## Na2HoSi2 (I4/mmm)
r2SCAN results
remark: 4f moments left out
net magnetic moment μ: 0.00 Bohr magnetons per atom

## Cs2PtP2 (C2/m)
r2SCAN results
ρ: 5.00 g cm⁻³
energy relative to competing phases: 55 meV per atom
crystal binding energy relative to isolated atoms: 3.39 eV atom⁻¹

## Cs8LaFe (P-3m1)
r2SCAN results
mean atomic volume: 86.0 Å³/atom

## Ti4Nb2C3Cl6 (C2/m)
r2SCAN+D4 results
net magnetic moment μ: 0.00 Bohr magnetons per atom

## cubic ScZrPt2 (Fm-3m)
PBE results
mean atomic volume: 18.5 Å³/atom

## orthorhombic RbCdBr3 (Pnma)
an optimally tuned hybrid (PBE-based) results
optimally tuned short-range exact-exchange fraction: 49.0 %
second central moment of the Wannier function used in the tuning procedure: 1.88 Å²

## MgSeO3 (Pnma)
G0W0@r2SCAN results
smallest direct energy gap from single-shot GW with r²SCAN orbitals and eigenvalues: 7.11 eV
lowest direct bandgap relative to the fundamental bandgap (one-shot GW from r2SCAN): 0.32 eV

## monoclinic NaMnF4 (C2/m), double counting: following, kelvin: 600
PBEsol+DMFT at 600 K results
minimum of the magnetic-ion character at the VBM and at the CBM (DMFT, 0 if gapless or if the gap is set by a wide band): 78 %

## monoclinic CaYMn2O6 (P21/m)
r2SCAN+U results
mean atomic volume: 10.8 Å³/atom

## cubic LiRuGa2 (Fm-3m)
r2SCAN results
modulus of rigidity: 46 GPa
Young's modulus: 124 GPa

## rhombohedral Mg2FeRh3S8 (R3m)
r2SCAN results
net magnetic moment μ: 0.00 Bohr magnetons per atom

## monoclinic RbSbAsF7 (P21)
r2SCAN+D3 results
ρ: 3.86 g cm⁻³
energy relative to competing phases: 32 meV per atom